First-principles data

r2SCAN+SOC predicts that the (10-10) surface of Ti5Ru in P63/mmc (14.1 Å film) has a work function of 3.85 eV. HSEsol+SOC gives a sheet of LaGeI in P-3m1 (2 layers) (remark: doubtful) a work function of 4.21 eV. HSE06 hybrid DFT gives a LuB$_{12}$(001) slab in Fm$\bar{3}$m, #225 (d$_{slab}$ = 3.7 Å) a work function of 6.01 eV. Measurements on LuB12 (phase not stated) find a work function of 4.3 eV (compact sample, effective value at 1900 K, thermionic emission). DFT-LDA gives a (100) film of In2Te (about 9 Å thick) (remark: doubtful) a work function of 4.35 eV. DFT-LDA predicts that a Zr$_8$Au(100) slab in I4/mmm, #139 (d$_{slab}$ = 4.8 Å) has a work function of 2.92 eV. HISS gives a Pd$_4$Cu$_5$(100) slab in I4/mmm, #139 (d$_{slab}$ = 8.0 Å) a work function of 4.66 eV. DFT (PBEsol) gives a NbNiSn(110) slab in F$\bar{4}$3m, #216 (d$_{slab}$ = 8.4 Å) a work function of 4.78 eV. HSE06 hybrid DFT gives the (0001) surface of CaMg3Cu3 in P63/m (10.6 Å film) a work function of 3.38 eV. DFT (PBEsol) gives the (110) surface of Mg4AgGa5 in P4/mmm (8.5 Å film) a work function of 3.98 eV. DFT-LDA gives the (110) surface of Ti5Mo3 in P4/mmm (6.7 Å film) a work function of 4.94 eV. MVS predicts that an Al$_2$PAs(11$\bar{2}$0) slab in P$\bar{6}$m2, #187 (d$_{slab}$ = 10.9 Å) has a work function of 5.88 eV. r2SCAN meta-GGA gives a TiTaW$_2$(010) slab in Imm2, #44 (d$_{slab}$ = 6.8 Å) a work function of 4.78 eV. DFT (PBEsol) predicts that a Ba$_4$MgIn(110) slab in P4/mmm, #123 (d$_{slab}$ = 6.0 Å) has a work function of 2.47 eV. r2SCAN meta-GGA predicts that the (101) surface of Nb5Ir4Rh in P4/mmm (11.2 Å film) has a work function of 4.15 eV. HSE06 hybrid DFT predicts that a MnNi$_2$(001) slab in I4$_1$/amd, #141 (d$_{slab}$ = 21.5 Å) has a work function of 4.38 eV. r2SCAN+SOC predicts that an Ag$_3$Cu(100) slab in P4/nmm, #129 (d$_{slab}$ = 4.3 Å) (remark: doubtful) has a work function of 4.18 eV.